First-principles data

Compound & System & Method & Remark & Transition-state Ir–C bond length for the bond being broken [Å] & d_TS(C-O), forming bond [Å] & Magnitude of the imaginary frequency at the transition state in the rigid-slab approximation [1/cm] & net adsorbate charge at the transition state from Bader analysis [e] & ZPVE correction to the forward barrier height [eV] \\
\hline
reaction Ir(EtCp)(CO)2* + O* → Ir(CO)2* + cyclo[C(CH2CH3)(O)CHCHCHCH]* on Ir(111) precovered with 7.4 O per nm² & periodic surface cell of 1.61 square nanometres & rev-vdW-DF2 & the barrier may be too low, as DFT didn't follow the whole path; DFT didn't follow the whole path & 2.34 & 2.01 & 273 & -0.62 & -0.07 \\